formula & space group & case & theory & result \\
\hline
Fe2HfGe(110) surface & Fm-3m, #225 & d_slab = 4.2 Å & r2SCAN & highest spin moment of any atom 2.506 μB \\
Ru7Lu4Ge6 & Im-3m, #229 & V_Lu^× defect, 34 atoms per supercell, pure elements as reference & PET-MAD-S 1.6 (machine-learned potential) & formation energy 4.82 eV \\
CuFrF3 & I4/mcm, #140 & - & vdW-DF2 & single-crystal elastic constant C44 20.13 GPa; Poisson's ratio (Hill) 0.287; polycrystalline P-wave velocity 2.905 km s⁻¹; vt (polycrystal) 1.587 km s⁻¹; Debye temperature from elastic constants 197.5 K \\
Ga4Ag3PdSr2 & P-4m2, #115 & - & PET-MAD-S 1.6 (machine-learned potential) & V/N 21.4 Å^3/atom \\
AgSr2LiO4 & P4/mmm, #123 & V_Li^× defect, 32 atoms per supercell, pure elements as reference & PET-OMat-S+D3(BJ) (machine-learned potential) & formation energy 3.73 eV \\
VHgO3 & P-1, #2 & - & PET-MAD-S 1.6+D3(BJ) (machine-learned potential) & G_VRH 23.50 GPa; Hill Young's modulus EH 61.42 GPa; Poisson's ratio (Hill) 0.307 \\
Ag2Au4Ca & I4/mmm, #139 & - & PET-OMat-S (machine-learned potential) & minimum optical phonon frequency ω_min at the Γ point (imaginary modes negative) 39.63 cm^-1 \\
Ir2Y3Mg & P4/mmm, #123 & - & PBEsol & electronic density of states near the Fermi level (within about 0.2 eV) 0.583 states/eV per atom \\
Ga6InAs7 & R3, #146 & C_As defect (site 2 of 3), 1-in-14 replacement & r2SCAN & a-axis lattice constant 10.54 Å; unit-cell edge length c 9.847 Å; average of the 4 shortest interatomic distances from the doping site 2.068 Å; volume change per atom -4.192 % \\
Ag6Pd2Pt(100) surface & C2/m, #12 & d_slab = 12.7 Å & PBEsol & electronic density of states near the Fermi level (within about 0.2 eV) 0.330 states/eV per atom \\
Cu3AsS4 & P-43m, #215 & As_S^× defect, 32 atoms per supercell, pure elements as reference & PBEsol & formation energy 1.05 eV \\
RhTiAs & - & (110)-oriented film, around 8 Å in thickness, indices relative to the ordered structure's axes & PBEsol & a-axis lattice constant 4.118 Å; b 5.824 Å; mean nearest-neighbour distance 2.446 Å; thickness d from the bottommost to the topmost atom 6.372 Å \\